DFT results

| Formula | Symmetry | System | Method | Remark | Peak relaxation-time-normalized power factor at 300 K [×10¹⁰ W/(m K² s)] | Peak relaxation-time-normalized power factor at 600 K [×10¹⁰ W/(m K² s)] | Peak relaxation-time-normalized power factor at 900 K [×10¹⁰ W/(m K² s)] |
|---|---|---|---|---|---|---|---|
| BaAuScSe$_3$ | P2$_1$/m, no. 11 | conduction electrons | r²SCAN+SOC | The undoped crystal's own electrons and holes change the coefficient by 10 μV/K or more up to 10¹⁹ per cm³ at 600 K and up to 10¹⁹ at 900 K, and the second set's often at heavier doping and lower temperature too. Those values hang on the gap, and on giving electrons and holes the same relaxation time. r2SCAN usually makes a gap too narrow. HSE06 gives these bands a gap of 0.87 eV | 5.9 | 12 | 17 |
| Ba2ZnSc(BO3)3 | P-1 | electrons | r²SCAN+SOC | - | 3.2 | 6.6 | 7.9 |
| Cd4OF6 | P42/nmc | electrons | HSE06+SOC | - | 2.6 | 7.2 | 13 |
| ZnAs2O4 | P21/c | electrons | r²SCAN+SOC | - | 13 | 29 | 48 |
| CdZnSe$_2$ | P3m1, no. 156 | conduction electrons | HSE06+SOC | - | 1.4 | 3.9 | 7.0 |
| Be$_2$Sn$_2$As$_3$P | C2, no. 5 | conduction electrons | r²SCAN+SOC | The undoped crystal's own electrons and holes change the coefficient by 10 μV/K or more up to 10¹⁸ per cm³ at 900 K, and the second set's often at heavier doping and lower temperature too. Those values hang on the gap, and on giving electrons and holes the same relaxation time. r2SCAN usually makes a gap too narrow. HSE06 gives these bands a gap of 1.26 eV | 13 | 46 | 90 |
| Cu$_2$MgSiSe$_2$S$_2$ | C2, no. 5 | holes | r²SCAN+SOC | - | 20 | 50 | 67 |
| PO$_2$F | P2$_1$2$_1$2$_1$, no. 19 | conduction electrons | r²SCAN+SOC | - | 3.2 | 8.8 | 16 |